DFT results

We ran DFT-r2SCAN on a Ga atom (bonded to 4 O; 3.90 Å from the defect) at interstitial H (charge -1; as H on metal; nearest metals In at 1.8 Å, Ga at 1.9 Å, Ga at 2.3 Å, In at 2.6 Å and Ga at 3.7 Å) in amorphous In-Ga-Zn oxide (In:Ga:Zn = 3:2:1) (remark: not checked against measurements; a learned potential made the glass; usually not the lowest form at this charge; includes a lasting rearrangement of the glass; without the cell's charged background, about 0.2 eV higher per unit of positive charge; with the core hole its sign may differ) and found that its initial-state Ga 1s core-level binding energy shift relative to the Ga average in the defect-free film is 0.03 eV and its Ga 1s binding energy shift in the initial-state approximation, relative to the same atom without the defect is 0.11 eV. We ran DFT-r2SCAN on a Ga atom (bonded to 4 O; 2.49 Å from the defect) at interstitial H (charge +1; as a hydroxyl; nearest metals Ga at 2.4 Å, Ga at 2.5 Å, Ga at 2.5 Å, Ga at 2.6 Å and In at 3.2 Å) in amorphous In-Ga-O with In:Ga = 1:1 (remark: not checked against measurements; a learned potential made the glass; without the cell's charged background, about 0.2 eV higher per unit of positive charge; with the core hole its sign may differ) and found that its initial-state Ga 1s core-level binding energy shift relative to the Ga average in the defect-free film is 0.14 eV and its Ga 1s binding energy shift in the initial-state approximation, relative to the same atom without the defect is 0.14 eV. We ran DFT-r2SCAN on a Ga atom (bonded to 4 O; 3.28 Å from the defect) at an O vacancy holding one H (charge -1; as H on metal; the missing O was bonded to 1 Ga and 3 Zn; nearest metals Zn at 1.5 Å, Ga at 1.7 Å, Zn at 2.0 Å, Zn at 2.3 Å and Ga at 3.5 Å) in a-In–Ga–Zn–O with cation ratio In:Ga:Zn = 1:3:6 (remark: not checked against measurements; a learned potential made the glass; metals trap two of the electrons, and in HSE06 such forms are almost never as stable as charge +1; without the cell's charged background, about 0.2 eV higher per unit of positive charge; with the core hole its sign may differ) and found that its initial-state Ga 1s core-level binding energy shift relative to the Ga average in the defect-free film is -0.24 eV and its Ga 1s binding energy shift in the initial-state approximation, relative to the same atom without the defect is -0.04 eV. We ran DFT-r2SCAN on a Ga atom (bonded to 5 O; to 4 O without the defect; 3.47 Å from the defect) at interstitial H (charge +1; as a hydroxyl; nearest metals Ga at 2.4 Å, Zn at 2.5 Å, Ga at 3.2 Å, Ga at 3.3 Å and In at 3.4 Å) in amorphous phase of InGaZnO₄ (270 K/ps quench) (remark: not checked against measurements; a learned potential made the glass; without the cell's charged background, about 0.2 eV higher per unit of positive charge; with the core hole its sign may differ) and found that its initial-state Ga 1s core-level binding energy shift relative to the Ga average in the defect-free film is -0.28 eV and its Ga 1s binding energy shift in the initial-state approximation, relative to the same atom without the defect is -0.11 eV. When a Ga atom (bonded to 4 O; 3.30 Å from the defect) at interstitial H (charge +1; as a hydroxyl; nearest metals Ga at 2.4 Å, Zn at 2.5 Å, Ga at 3.1 Å, Ga at 3.2 Å and Ga at 3.3 Å) in amorphous In-Ga-Zn oxide (In:Ga:Zn = 1:4:1) is calculated with DFT-r2SCAN (remark: not checked against measurements; a learned potential made the glass; includes a lasting rearrangement of the glass; without the cell's charged background, about 0.2 eV higher per unit of positive charge; with the core hole its sign may differ), the initial-state Ga 1s core-level binding energy shift relative to the Ga average in the defect-free film is 0.30 eV and the Ga 1s binding energy shift in the initial-state approximation, relative to the same atom without the defect is 0.06 eV. When a Ga atom (with a share of the trapped electrons; neighbours O at 1.87, 1.89 and 1.97 Å; nearest metal Ga at 2.43 Å; 3.09 Å from the defect) at interstitial H (charge -1; as a hydroxyl; nearest metals Ga at 2.5 Å, Ga at 2.5 Å, Ga at 2.6 Å, Ga at 3.0 Å and Ga at 3.1 Å) in amorphous Ga-Zn-O with Ga:Zn = 2:1 is calculated with DFT-r2SCAN (remark: not checked against measurements; a learned potential made the glass; metals trap two of the electrons; includes a lasting rearrangement of the glass; without the cell's charged background, about 0.2 eV higher per unit of positive charge; with the core hole its sign may differ), the initial-state Ga 1s core-level binding energy shift relative to the Ga average in the defect-free film is 0.05 eV and the Ga 1s binding energy shift in the initial-state approximation, relative to the same atom without the defect is 0.08 eV. We ran DFT-r2SCAN on a Ga atom (bonded to 5 O; 2.63 Å from the defect) at interstitial H (charge -1; as H on metal; nearest metals Zn at 1.6 Å, Ga at 1.8 Å, Ga at 2.6 Å, Ga at 3.2 Å and In at 3.2 Å) in amorphous In-Ga-Zn oxide (In:Ga:Zn = 1:2:1) (remark: not checked against measurements; a learned potential made the glass; usually not the lowest form at this charge; includes a lasting rearrangement of the glass; without the cell's charged background, about 0.2 eV higher per unit of positive charge; with the core hole its sign may differ) and found that its initial-state Ga 1s core-level binding energy shift relative to the Ga average in the defect-free film is 0.01 eV and its Ga 1s binding energy shift in the initial-state approximation, relative to the same atom without the defect is -0.29 eV. When a Ga atom (bonded to 5 O; 3.90 Å from the defect) at interstitial H (charge +1; as a hydroxyl; nearest metals Ga at 2.5 Å, In at 2.6 Å, Ga at 2.7 Å, In at 2.9 Å and Ga at 2.9 Å) in amorphous In-Ga-Zn oxide (In:Ga:Zn = 2:3:1) is calculated with DFT-r2SCAN (remark: not checked against measurements; a learned potential made the glass; without the cell's charged background, about 0.2 eV higher per unit of positive charge; with the core hole its sign may differ), the initial-state Ga 1s core-level binding energy shift relative to the Ga average in the defect-free film is -0.44 eV and the Ga 1s binding energy shift in the initial-state approximation, relative to the same atom without the defect is 0.04 eV. When a Ga atom (bonded to 4 O; 3.86 Å from the defect) at an O vacancy (charge 0; the missing O was bonded to 3 Ga; nearest metals Ga at 1.9 Å, Ga at 2.2 Å, Ga at 2.4 Å, Ga at 2.6 Å and Ga at 3.9 Å) in amorphous In-Ga-O with In:Ga = 1:5 is calculated with DFT-r2SCAN (remark: not checked against measurements; a learned potential made the glass; with the core hole its sign may differ), the initial-state Ga 1s core-level binding energy shift relative to the Ga average in the defect-free film is -0.46 eV and the Ga 1s binding energy shift in the initial-state approximation, relative to the same atom without the defect is -0.15 eV. When a Ga atom (bonded to 5 O; 3.75 Å from the defect) at an O vacancy (charge +2; the missing O was bonded to 3 Ga; nearest metals Ga at 2.0 Å, Ga at 2.2 Å, Ga at 2.6 Å, Ga at 3.1 Å and Ga at 3.4 Å) in am-Ga₂O₃ is calculated with DFT-r2SCAN (remark: not checked against measurements; a learned potential made the glass; without the cell's charged background, about 0.2 eV higher per unit of positive charge; with the core hole its sign may differ), the initial-state Ga 1s core-level binding energy shift relative to the Ga average in the defect-free film is -0.02 eV and the Ga 1s binding energy shift in the initial-state approximation, relative to the same atom without the defect is 0.09 eV. When a Ga atom (neighbours O at 1.79, 1.87, 1.99 and 2.24 Å; H at 1.63 Å; nearest metal Ga at 2.80 Å; 1.63 Å from the defect) at an O vacancy holding one H (charge +1; as H on metal; the missing O was bonded to 3 Ga; nearest metals Ga at 1.7 Å, Ga at 1.9 Å, Ga at 2.2 Å, In at 3.2 Å and Ga at 3.7 Å) in amorphous In-Ga-O with In:Ga = 1:2 is calculated with DFT-r2SCAN (remark: not checked against measurements; a learned potential made the glass; includes a lasting rearrangement of the glass; without the cell's charged background, about 0.2 eV higher per unit of positive charge; with the core hole its sign may differ), the initial-state Ga 1s core-level binding energy shift relative to the Ga average in the defect-free film is 0.32 eV and the Ga 1s binding energy shift in the initial-state approximation, relative to the same atom without the defect is 0.51 eV. We ran DFT-r2SCAN on a Ga atom (bonded to 6 O; 3.92 Å from the defect) at interstitial H (charge +1; as a hydroxyl; nearest metals Ga at 2.3 Å, Ga at 2.8 Å, Ga at 2.9 Å, Zn at 2.9 Å and Ga at 3.1 Å) in amorphous Ga-Zn-O with Ga:Zn = 5:1 (remark: not checked against measurements; a learned potential made the glass; without the cell's charged background, about 0.2 eV higher per unit of positive charge; with the core hole its sign may differ) and found that its initial-state Ga 1s core-level binding energy shift relative to the Ga average in the defect-free film is -0.30 eV and its Ga 1s binding energy shift in the initial-state approximation, relative to the same atom without the defect is -0.11 eV.